Calculated properties

When TDMASn on bare Ti(0001) (coverage 0.84 per nm², reacted: split into SnC2H6N (on Ti), C2H5N (on Ti), 3 × H (on Ti), C2H6N (on Ti) and C2H4N (on Ti), 3 Sn-N and 3 C-H bonds opened) is calculated with r2SCAN+rVV10 (remark: this method missed its lab check; may include a change of the slab's magnetic state; the slab's magnetism is unchecked; the slab's magnetism is probably much exaggerated), the reactive adsorption energy relative to the gas-phase molecule (negative = exothermic) is -11.45 eV.
We ran DFT (LDA) on perovskite SrTiO3 with 4 Ba for Sr in 8 formula units (one quasi-random cell, (110) film at -2% biaxial strain, space group Ama2, pseudocubic axes a ≤ b) (remark: not checked against measurements; for one orientation of the dopants; the cell is polar, so this may be a frozen ferroelectric's response; omits the quantum motion that keeps real SrTiO3 non-polar; includes local shifts around the defects) and found that its P_ionic from formal oxidation states is 12.8 μC/cm2.
We ran HSE06//r2SCAN+rVV10 on the removal of one surface atom as AlCl3(g) on initially clean amorphous Al2O3 after adsorption of 7.2 HCl/nm² (1.11 nm² cell) (remark: not checked against measurements; a rebuilt layer, which a real surface needn't reach; an upper bound; one patch of a glass that a learned potential made) and found that its energy cost of removal at the easiest site found, with any ligands abstracted from the surface is 3.87 eV.
When an O atom (bonded to 1 Ga and 3 Zn; 3.22 Å from the defect) at an O vacancy with one H 3.6 Å away (charge -1; as H on metal; the missing O was bonded to 2 In and 1 Ga; the metals nearest to the vacant site are Zn at 1.5 Å, In at 1.9 Å, Zn at 2.1 Å, Zn at 2.6 Å and Ga at 3.0 Å) in amorphous InGaZnO4 (cooled at 270 K/ps) is calculated with HSE06 on r2SCAN geometries (remark: such values missed their lab check; a learned potential made the glass; metals trap two of the electrons, and in HSE06 such forms are almost never as stable as charge +1; includes a lasting rearrangement of the glass), the C_Q(¹⁷O) is -2.45 MHz.
We ran r2SCAN on HSE06 geometries on Si on Hf's site next to interstitial O in HfZrO4 in Pc (polar orthorhombic phase, Hf and Zr in alternate (001) planes, charge -1, spin 1/2, about C1 symmetry, nucleus: Si with 6 O at 1.74 to 2.01 Å, part of the defect, 1.75 Å from the atom with the most spin) (remark: this charge is never the stable one; the isotropic part lacks core polarization) and found that its ²⁹Si isotropic hf coupling (Axx + Ayy + Azz)/3 is 19.7 MHz and its ²⁹Si dipolar hyperfine coupling T (A∥ = a_iso + 2T) is -0.83 MHz.
We ran HSE06 (partly with r2SCAN force constants) + T-matrix on the Nb_Si defect in diamond cubic Si in #227 (charge +1, Nb relaxed off the site) (remark: not checked against measurements; from a small supercell, whose images affect the defect strongly) and found that its lowest phonon scattering resonance frequency (sharp or broad) from phase-shift analysis is 3.1 THz.
We ran optB86b-vdW on r2SCAN geometries on the Ni_Au defect in cubic AuAl2 in #225 (remark: not checked against measurements) and found that its dissolution energy of Ni with elemental bulk Ni and Au as reference states is -0.18 eV.
We ran ωB97M-V//ωB97X-D3(BJ) on the gas-phase ligand exchange Ru(acac)2(CO)2 + AlH3 → RuH(acac)(CO)2 + AlH2(acac) (acac: acetylacetonate) (remark: not checked against measurements) and found that its ΔrH(298 K) is -190.7 kJ mol⁻¹, its Gibbs free energy of reaction at 100 °C and 1 bar is -205.2 kJ mol⁻¹, its Gibbs free energy of reaction at 200 °C and 1 bar is -209.9 kJ mol⁻¹, its Gibbs free energy of reaction at 300 °C and 1 bar is -214.6 kJ mol⁻¹ and its Gibbs free energy of reaction at 400 °C and 1 bar is -219.4 kJ mol⁻¹.
We ran r2SCAN+rVV10 on the band of the antisymmetric deformation of CH3 bonded to Al and Mo (the lower in wavenumber of 2 such; one mode per cell) at the reacting site after the step AlHMe2 → AlMe2* + H* on pristine Mo(110) (1.1 nm² cell) (remark: not checked against measurements; the product may have lower forms) and found that its infrared intensity per cell for polarization perpendicular to the surface is 0.1 km/mol.
When gaseous TeMe(OSiMe3) (name: methyl(trimethylsiloxo)tellurium) is calculated with G0W0@ωB97X-D3(BJ)//ωB97X-D3(BJ) (remark: not checked against measurements), the negative of the energy of occupied level 2 relative to vacuum, counted from the highest, degenerate levels grouped is 10.1 eV, the negative of the energy of occupied level 3 relative to vacuum, counted from the highest, degenerate levels grouped is 10.6 eV, the negative of the energy of occupied level 4 relative to vacuum, counted from the highest, degenerate levels grouped is 11.0 eV, the negative of the energy of occupied level 5 relative to vacuum, counted from the highest, degenerate levels grouped is 12.5 eV, the negative of the energy of occupied level 6 relative to vacuum, counted from the highest, degenerate levels grouped is 13.0 eV and the negative of the energy of occupied level 7 relative to vacuum, counted from the highest, degenerate levels grouped is 13.5 eV.
We ran ωB97M-V//ωB97X-D3(BJ) on the gas-phase DI process e⁻ + W(PF3)4 → 2e⁻ + W(PF3)3⁺ + PF3 (remark: not checked against measurements) and found that its 0 K thermochemical threshold energy is 9.74 eV.
When a Ga atom (bonded to 4 O; 3.17 Å from the defect) at an O vacancy holding two H (charge 0; as two H on metals; the missing O was bonded to 2 Ga; nearest metals Ga at 1.7 Å, Ga at 1.9 Å, Ga at 2.6 Å, In at 3.4 Å and In at 3.5 Å) in amorphous In-Ga oxide (In:Ga = 1:2) is calculated with DFT-r2SCAN (remark: such values missed their lab check; a learned potential made the glass; includes a lasting rearrangement of the glass), the nuclear quadrupole coupling constant C_Q of ⁷¹Ga is 17.5 MHz and the EFG asymmetry parameter η is 0.26.
When an O atom (bonded to 1 H at 0.97 Å and 3 Hf at 2.10 to 2.67 Å; bonded to the added H; 2.7 Å into the amorphous HfO2 from the interface) at interstitial H (charge +1; 1.7 Å into the amorphous HfO2 from the interface) in a stack of a-HfO2 on monolayer WSe2 is calculated with HSE06 ΔSCF on HSE06+D3(BJ) geometries (remark: atoms' shifts narrowly missed their lab check; one small model of the interface; includes a wider rearrangement of the stack), the ΔBE(O 1s) vs. the interior mean of defect-free amorphous HfO2 is 1.86 eV.
We ran RPBE on r2SCAN geometries on a recoiling Ga atom in GaP in F-43m (bonded to 4 P, 144-atom cell at 0 K, kicked along [-1 0.15 0.55], 46° from pointing at a bonded neighbour, on a line that passes 1.1 Å from the P atom 4.4 Å ahead, one trajectory after a recoil of 27.1 eV) (remark: not checked against measurements; may depend on the cell's size, as an interstitial ended nearer an image of its vacancy; run without spin, though a magnetic state lies lower) and found that its E_stored (relaxed defect configuration) is 6.56 eV.
We ran r2SCAN+rVV10//rev-vdW-DF2 on Si2Cl6* dissociation into SiCl2SiCl3* and Cl* on Si-terminated TaSi2(10-12) with 15.7 preadsorbed F atoms per nm² (1.53 nm² cell) (remark: the same calculation in rev-vdW-DF2 missed its lab check on clean surfaces' barriers; the surface itself rearranges; the layer rearranges into a lower form than its reference; the layer has a lower arrangement that the search missed; the barrier may be far too high, as the path may not begin at the reactant's lowest pose; counts from the reactant's rearranged layer; the top may be too high, as its layer is in a higher form than the reactant's; the search may have missed a lower arrangement of the layer; may include a further rebuilding of the surface; no saddle was found on the path) and found that its top of the proposed energy profile, referenced to the adsorbed reactant is 2.55 eV.
When O3 on clean Re(0001) (coverage 0.95 per nm², reacted: split into 3 × O (on Re), 2 O-O bonds opened) is calculated with vdW-DF2 (remark: the same calculation in r2SCAN+rVV10 missed its lab check; other products may be lower), the reactive adsorption energy relative to the gas-phase molecule (negative = exothermic) is -11.70 eV.
When the reaction Ni(CO)4 → Ni(CO)3* + CO (neutral ligand's displacement) on m-HfO2(-111) surface with mixed hydroxylation, 2.3 bridging and 2.3 terminal OH per nm² (1.31 nm² cell) is calculated with transition-state theory on ωB97M-V//r2SCAN+rVV10 (remark: not checked against measurements), the log10(rate/s⁻¹) per free site from the gas at 1 Torr, 100 °C is -5.0, the log10(rate/s⁻¹) per free site from the gas at 1 Torr, 200 °C is -3.8, the log10(rate/s⁻¹) per free site from the gas at 1 Torr, 300 °C is -2.9, the log10(rate/s⁻¹) per free site from the gas at 1 Torr, 400 °C is -2.3, the log10[k(100 °C)/s⁻¹], starting from the adsorbed state is -3.0 and the log10[k(200 °C)/s⁻¹], starting from the adsorbed state is 0.4.
When the reaction CoCp2* → Co(cyclo[CCHCHCHCH])(Cp)* + H* on Co/Si-terminated CoSi(100) precovered with 1.9 (Cp) per nm² (1.56 nm² cell) is calculated with optB88-vdW//rev-vdW-DF2 (remark: the same calculation in rev-vdW-DF2 missed its lab check on clean surfaces' barriers), the activation energy (Ea) relative to the adsorbed reactant state is 0.25 eV and the change in transition-state energy from the clean surface, with both energies relative to the gas is -0.05 eV.
We ran LDA + Kubo-Greenwood on PBEsol geometries on randomly distributed Cu_Ni substitutional defects in cubic NiAl in #221 (25.0 per 100 lattice sites, or 50% of the Ni sites, atoms at rest, averaged over directions) and found that its residual (zero-temperature) resistivity is 6.7 uOhm cm and its concentration-normalised residual resistivity of the defects is 0.27 μΩ cm per % of sites.
We ran DFT-r2SCAN on an In atom (bonded to 5 O and 1 H; to 5 O without the defect; 1.90 Å from the defect) at interstitial H (charge -1; as H on metal; nearest metals In at 1.8 Å, In at 1.9 Å, In at 2.8 Å, Ga at 3.1 Å and In at 3.5 Å) in a-InGaZnO (In:Ga:Zn = 5:1:6) (remark: such values missed their lab check, which had only other elements; a learned potential made the glass; usually not the lowest form at this charge; includes a lasting rearrangement of the glass) and found that its nuclear quadrupole interaction constant C_Q(¹¹⁵In) is -269 MHz and its EFG asymmetry parameter η is 0.31.
We ran DFT-r2SCAN on interstitial H diffusion in tetragonal Ta4N3 in #139 (at the highest saddle for diffusion in three dimensions, H next to 2 Ta and 2 N) (remark: rough, from a coarse k-mesh) and found that its Ω_rel is 4.7 Å3.
We ran HSE06-D3(BJ) on the band of the O-H stretch of OH bonded to Si (one mode per cell) at the reacting site after the step O-HfCl3* + H2O2 → O-HfCl2(OOH)* + HCl (earlier: HfCl4 binds at O-H and loses Cl as HCl) on alpha-cristobalite SiO2 (101) surface carrying 4.9 × 10¹⁴ single silanols/cm² (1.6 nm² cell) (remark: not checked against measurements; the product may have lower forms) and found that its infrared intensity per cell for polarization perpendicular to the surface is 6.1 km/mol.
We ran LAK on r2SCAN geometries on an O atom (bonded to 2 In and 1 Zn; 3.49 Å from the defect) at interstitial H (charge -1; as H on metal; nearest metals In at 1.8 Å, Zn at 2.0 Å, In at 2.6 Å, Ga at 3.0 Å and Ga at 3.2 Å) in amorphous In-Ga-Zn oxide (In:Ga:Zn = 4:1:1) (remark: such values missed their lab check; a learned potential made the glass; usually not the lowest form at this charge) and found that its C_Q(¹⁷O) is 5.12 MHz.
We ran PBEsol ΔSCF on r2SCAN+rVV10 geometries on a surface Pt atom (bonded to H and 9 Pt, and to Si of the adsorbate; 0.1 Å above the adsorbate-free surface's top heavy atom; one of 2 alike) beside reacted SiH4 (split into SiH (on Pt) and 3 × H (on Pt)) on bare Pt(111) surface (coverage 0.94 per nm²) (remark: its lab check passed, but had no case like this; other products may be lower) and found that its Pt 4f7/2 binding energy (referenced to the Fermi level, calibrated to one measured line) is 71.49 eV and its Pt 4f7/2 chemical shift referenced to the substrate's own Pt 4f7/2 line is 0.43 eV.